Calculated properties

According to r2SCAN meta-GGA, intermetallic Ag8Zr (I4/mmm, tetragonal) has a ΔEf of 0.07 eV/atom. According to HSE06 hybrid DFT, TaW6Ti (P4/mmm) has a ΔEf of -0.05 eV/atom. At the PET-OMat-S (machine-learned potential) level, WPt4SSe9 (P3m1, trigonal) (remark: doubtful: it includes the strain energy of another functional's geometry) shows a ΔEf of -0.34 eV/atom. According to DFT (PBEsol), intermetallic ErLuNi2Ga4 (Amm2, orthorhombic) has a ΔEf of -0.67 eV/atom. At the AM05 level, titanium iridium germanide (TiIr2Ge) (Fm-3m, cubic) (remark: doubtful: it includes the strain energy of another functional's geometry) shows a ΔEf of -0.40 eV/atom. At the SevenNet-l3i5 (machine-learned potential) level, Hf4WC2N3 (I4mm, tetragonal) shows a ΔEf of -1.20 eV/atom. At the LAK level, intermetallic TaTiPt2 (P4/mmm, tetragonal) (remark: doubtful: it includes the strain energy of another functional's geometry) shows a ΔEf of -0.69 eV/atom. According to SevenNet-l3i5 (machine-learned potential), Rb2LiHoF6 (Fm-3m) has a ΔEf of -3.40 eV/atom. At the MACE-MPA-0 (machine-learned potential) level, Nb4AlC3 MAX phase shows a ΔEf of -0.58 eV/atom. At the r2SCAN meta-GGA level, In2ZrCl6 (P-31m) (remark: doubtful: it includes the strain energy of another functional's geometry) shows a ΔEf of -1.59 eV/atom. At the RPA@r2SCAN level, titanium nickel silicide (TiNi2Si6) (P-3m1, trigonal) shows a ΔEf of -0.22 eV/atom. At the r2SCAN meta-GGA level, Bi2Sb4O8BrCl (I4/mmm) shows a ΔEf of -1.33 eV/atom. According to DFT (PBEsol), ordered Si0.5Ge0.3Sn0.2 (Cm, monoclinic) has a ΔEf of 0.06 eV/atom. According to r2SCAN meta-GGA, intermetallic CsRbMgPb (Ama2, orthorhombic) has a ΔEf of -0.24 eV/atom. According to MACE-MPA-0 (machine-learned potential), NbNi4Pd2Zn (P-4m2) has a ΔEf of -0.27 eV/atom. At the r2SCAN meta-GGA level, intermetallic W6PtCu (P4/mmm, tetragonal) shows a ΔEf of 0.18 eV/atom. According to r2SCAN+rVV10, lead tin sulfide (PbSn5S6) (C2/m, monoclinic) (remark: doubtful: it includes the strain energy of another functional's geometry) has a ΔEf of -0.53 eV/atom. According to DFT (PBEsol), cadmium mercury zinc selenide (Cd2Hg2ZnSe5) (I-4m2, tetragonal) has a ΔEf of -0.42 eV/atom. At the DFT (PBEsol) level, niobium boride (Nb3B4) (Immm, orthorhombic) shows a ΔEf of -0.85 eV/atom. According to DFT (PBEsol), AgCd2SbSe4 (Cm, monoclinic) has a ΔEf of -0.29 eV/atom. At the PET-MAD-S 1.6 (machine-learned potential) level, intermetallic Hf3Sn (Cmcm, orthorhombic) shows a ΔEf of -0.26 eV/atom. According to SevenNet-l3i5 (machine-learned potential), Rb2PdF3I (Amm2, orthorhombic) has a ΔEf of -1.90 eV/atom. According to r2SCAN meta-GGA, NaBSe2 (I-42d, tetragonal) has a ΔEf of -0.62 eV/atom. According to PET-OMat-S (machine-learned potential), TiV2TaC4 (P2/m) has a ΔEf of -0.62 eV/atom.